## elementary step B2* → 2 B* on NiAl(110) with mixed Al/Ni termination
optB88-vdW//rev-vdW-DF2 results
remark: not checked against measurements; the surface itself rearranges
reaction energy (each species adsorbed separately): 0.02 eV

## gaseous POI2⁺, singlet, cation of: diiodooxophosphorus
ωB97X-D3(BJ) results
harmonic wavenumber (mode 1 of 6 in ascending order): 101 cm-1
harmonic wavenumber (mode 2 of 6 in ascending order): 249 cm-1
harmonic wavenumber (mode 3 of 6 in ascending order): 252 cm-1
harmonic wavenumber (mode 4 of 6 in ascending order): 322 cm-1
harmonic wavenumber (mode 5 of 6 in ascending order): 538 cm-1
harmonic wavenumber (mode 6 of 6 in ascending order): 1381 cm-1

## Cl at the Rh(111)‖3C-SiC(111) coincidence interface, SiC being Si-terminated, substituting for Rh 2.6 Å from the interface plane, one solute atom per 0.75 nm², matched at 4:3 surface cells, rotated by 30°, SiC strained by 0.7% and 0.7%
DFT-r2SCAN results
remark: not checked against measurements; an idealized interface, with no sites tried inside the SiC
segregation energy from a substitutional site in bulk Rh (negative if bound): -0.77 eV

## bare RuAl (110) substrate, Cl atom (bonded to W, and to Al and 2 Ru of the surface) of intact adsorbed WCl6, coverage = 1.00/nm2
r²SCAN on r²SCAN+rVV10 geometries results
remark: at best metastable, as a reacted form is lower
Bader charge of Cl (ground state): -0.66 e
Bader charge of Cl (with the core hole, counting its charge): -0.14 e
adsorbate's gain of Bader electrons with the core hole (which overstates the charge transfer): 0.65

## Si(100)-(2×1) with two Cl per dimer, one on each dimer atom, SiH4 adsorbed, 1.18 nm² periodic slab, gas held at 10 Pa
transition-state theory on ωB97M-V//r²SCAN+rVV10 results
remark: not checked against measurements
log10 of the equilibrium fractional coverage by the intact molecule, ignoring reactions (250 °C): -8.1

## La-substituted wurtzite Al0.83Sc0.17N (16.7% cation-site substitution), zero stress, single Al32Sc8La8N48 SQS, homogeneous polarization switching via the nonpolar h-BN-like phase
HSE06 on r²SCAN+rVV10 geometries results
calculated band gap (at the transition state): 2.37 eV

## Cl atom elimination from GeCl2(C2H4) upon gas-phase electron capture to leave the GeCl(C2H4)⁻ anion
CCSD(T)//ωB97X-D3(BJ) results
remark: not checked against measurements
thermochemical threshold energy at 0 K: 1.60 eV

## boron nitride (space group F-43m), point defect Si_N, net charge -1 per defect, number density 1 x 10^20/cm^3, scattering by free charge carriers excluded
PBEsol (partly with r²SCAN force constants) + T-matrix and Boltzmann transport results
remark: the same calculation in r2SCAN missed its lab check on dopants that give free carriers; the defect's scattering is probably a little low
lattice thermal conductivity at 200 K: 1000 W/(m K)
lattice thermal conductivity at 400 K: 369 W/(m K)
lattice thermal conductivity at 600 K: 280 W/(m K)

## bare Cu(111), reaction RuO4 → RuO3* + O* at a full inhibitor layer of ethanol (bound by EtOH → C2H5O* + ½ H2; 4.7 per nm²), less one molecule per cell,, 1.48 nm² cell
optB88-vdW//r²SCAN+rVV10 results
remark: not checked against measurements; the inhibitors move aside, over an unknown barrier
reaction energy (from the separated reactants to the adsorbed products): -2.74 eV

## CH3CCHC_ads on rhodium (111)
r²SCAN+rVV10//rev-vdW-DF2 results
remark: the same calculation in rev-vdW-DF2 missed its lab check; the slab's lower magnetic state isn't used
formation energy (against CH4(g) and H2(g)): 3.82 eV

## regular Zn-O bonding site near the all-amorphous interface of Al2O3 on InGa3Zn2O8, 0.5 Å into the amorphous InGa3Zn2O8 from interface 2, total charge 0, reaction: among the atoms of Zn-O + H2O, a step that breaks O-Al, Al-O and O-H and forms In-O, O-Al and O-H
DFT-r2SCAN results
remark: one path at one site in one model; not checked against measurements
reaction energy (final less initial state): 0.22 eV

## aqueous [Ce(H2O)9]⁴⁺, tricapped trigonal prismatic, singlet
B3LYP-D4/C-PCM with no outer waters results
O-H bond length of the most positive H: 0.973 Å
zero-point energy: 577.0 kJ/mol
coordination number of Ce: 9

## CuAu-ordered GaAlAs2 (space group P-4m2), Hf on Ga's site, an ordered alloy
DD-RSH-CAM results
remark: this method missed its lab check
highest stable charge: 1 e
lowest stable charge: 0.00 e

## amorphous In-Ga-Zn-O (In:Ga:Zn = 1:3:6), Zn atom (neighbours O at 1.88, 1.89 and 1.92 Å; nearest metal Ga at 3.00 Å; 2.76 Å from the defect) at an O vacancy (charge +2; the missing O was bonded to 1 In and 3 Zn; nearest metals Zn at 2.2 Å, In at 2.4 Å, Zn at 2.8 Å, Ga at 3.0 Å and Zn at 3.0 Å)
r²SCAN ΔSCF results
remark: not checked against measurements; a learned potential made the glass; without the cell's charged background, about 0.2 eV higher per unit of positive charge
core-level Zn 2p binding-energy shift (relative to its element's mean in the defect-free film): 0.57 eV

## non-crystalline In-Zn oxide of metal composition In:Zn = 2:1, O atom (bonded to 4 In; 3.24 Å from the defect) at an O vacancy holding one H (charge -1; as H on metal; the missing O was bonded to 3 In; nearest metals In at 2.0 Å, In at 2.0 Å, In at 2.2 Å, In at 3.3 Å and In at 3.8 Å)
LAK on r²SCAN geometries results
remark: such values missed their lab check; a learned potential made the glass; the structure isn't a minimum in HSE06; it may ionize in a larger cell; metals trap two of the electrons, and in HSE06 such forms are almost never as stable as charge +1; includes a lasting rearrangement of the glass
quadrupole coupling C_Q of ¹⁷O: 2.06 MHz

## bare monoclinic HfO2(-111), ordered monolayer of the thiol C18H38S (R-SH → RS* + H*, R = octadecyl, H* on a surface anion)
BEEF-vdW on rev-vdW-DF2 geometries results
remark: not checked against measurements; a small difference, which magnifies errors; at one density or more, protons moved, so the layer isn't quite the equation's product
reaction energy per added molecule (on going from 2.29 to 4.58 per nm², negative if favourable): -0.8 eV

## substitutional Si (Ni site) at the (110) twin boundary of NiSi in the MnP structure, number of solute atoms per unit GB area = 1.47 nm⁻²
LAK + Landauer transport results
remark: the same calculation in r2SCAN missed its lab check on pure metals' clean boundaries; may not be converged
specific resistance added to the clean boundary's: 0.050 fΩ m²
specific resistance: 1.24 fΩ m²
mean electron reflection probability: 42.6 %
Landauer conductance per area: 0.3438 ×10¹⁵ S/m²

## perovskite SrTiO3 with 1 La and 1 Na both substituting for Sr per 4 formula units, minimum-energy configuration among those examined, symmetry P1, at zero applied stress
HSE06 on r²SCAN+rVV10 geometries results
remark: not checked against measurements; its symmetry isn't settled
calculated band gap: 3.66 eV

## gas-phase dissociative ionization e⁻ + Cu(OH)(dmap) → Cu(dmap)⁺ + OH + 2 e⁻, dmap: 1-dimethylamino-2-propoxo
B2GP-PLYP-D3(BJ)//ωB97X-D3(BJ) results
remark: not checked against measurements
thermochemical threshold energy at 0 K: 10.36 eV

## bare (0001) surface of α-Al2O3, surface Al atom (bonded to 3 O, and to N of the adsorbate; 0.3 Å above the adsorbate-free surface's top heavy atom) beside intact adsorbed aniline, coverage = 0.73/nm2
r²SCAN on r²SCAN+rVV10 geometries results
Bader charge of Al (ground state): 2.46 e
Bader charge of Al (with the core hole, counting its charge): 2.93 e

## hcp caesium, after r2SCAN structural relaxation
DFT-PBEsol results
ballistic conductance per area (across the (0001) plane): 0.236 ×10¹⁵ S/m²
ballistic conductance per area (across the (10-10) plane): 0.227 ×10¹⁵ S/m²
ballistic conductance per area (across the (11-20) plane): 0.236 ×10¹⁵ S/m²
ballistic conductance per area (across the (10-11) plane): 0.224 ×10¹⁵ S/m²

## near-interfacial V_O in an amorphous SiO2/InGaZnO4 bilayer, both layers amorphous, 0.8 Å into the amorphous InGaZnO4 from interface 1, total charge 0, reaction: among the atoms of the O vacancy + H2, a step that breaks Ga-H, In-O, In-O, In-Si and O-H and forms Ga-H, In-O, In-O and Si-H
HISS results
remark: one path at one site in one model; not checked against measurements
reaction energy (final less initial state): -0.34 eV

## atomic O adsorbed on Ru(10-15) precovered with 8.9 O per nm², 1.35 nm² cell
rev-vdW-DF2 results
remark: the layer rearranges into a higher form than its reference, and a lower one may exist; the search may have missed a lower arrangement of the layer
shortest bond from adsorbate O to surface Ru: 1.97 Å

## interstitial C at the asymmetric 52.2° grain boundary (3 -4 0)/(2 -11 10) (Σ75) in bcc W, site ranked 1 of 135 from the most stable by a learned potential, 0.66 solute atoms per nm²
DFT-PBEsol results
remark: not checked against measurements
segregation energy from its most stable site in bulk W (negative if bound): -2.69 eV